Calculated properties

crystal; symmetry; system; theory; result
orthorhombic Na3AlCSe; Ima2, orthorhombic; (001) biaxial strain, ε = +2%; MACE-MPA-0 (machine-learned potential); V/N 20.8 Å^3/atom
trigonal InGaAlSb3; P3m1, trigonal; (0001) biaxial strain, ε = +0.5%; PBEsol; V/N 31.8 Å^3/atom
orthorhombic CuGe2N3; Cmc2_1, orthorhombic; -2.4% (001) biaxial strain, out-of-plane dimension fixed; PBEsol; mean density of states in a window of roughly ±0.4 eV centred on EF 0.029 states/eV per atom
tetragonal YCoGa5; P4/mmm, tetragonal; at p = 3 GPa; PBE; V/N 16.9 Å^3/atom